When a Zn atom (neighbours O at 1.86, 1.94, 1.98 and 2.23 Å; nearest metal Zn at 2.79 Å; 2.59 Å from the defect) at interstitial H (charge +1; as a hydroxyl; nearest metals Zn at 2.4 Å, Zn at 2.6 Å, Zn at 2.6 Å, In at 2.7 Å and Zn at 2.8 Å) in non-crystalline In-Zn oxide of metal composition In:Zn = 1:2 is calculated with r2SCAN ΔSCF (remark: not checked against measurements; a learned potential made the glass; without the cell's charged background, about 0.2 eV higher per unit of positive charge), the ΔBE(Zn 2p) relative to the Zn mean in the defect-free film is 0.55 eV.

We ran ωB97M-V with measured sublimation enthalpies and rev-vdW-DF2's formation energy of the solid on the reaction Ti(C6H6)2(g) + 3 Al(CH3)3(g) + 9/2 H2(g) → Al3Ti(s) + 2 C6H6(g) + 9 CH4(g) (remark: this method missed its lab check) and found that its reaction enthalpy at 298 K is -7.36 eV.

When the gas-phase dissociation CHClBr⁺ → CHCl + Br⁺ is calculated with ωB97M-V//ωB97X-D3(BJ) (remark: not checked against measurements; a ground state's spin is unsure), the ΔE_diss(0 K) is 6.45 eV.

We ran r2SCAN ΔSCF on r2SCAN+rVV10 geometries on an O atom (bonded to C; one of 2 alike) of intact adsorbed CoCp(CO)2 on bare (100)-oriented silicon surface with asymmetric dimers in a primitive (2×2) pattern (areal coverage of 0.85 per square nanometer) (remark: not checked against measurements; partly dissociated, with a bond stretched by over 18%; less sure, as electrons probably drifted into a level that the hole pulls down) and found that its core-level O 1s binding-energy shift (relative to O bonded to C in gaseous CoCp(CO)2) is -0.52 eV and its final-state (screening) part of the O 1s shift (relative to O bonded to C in gaseous CoCp(CO)2) is -1.75 eV.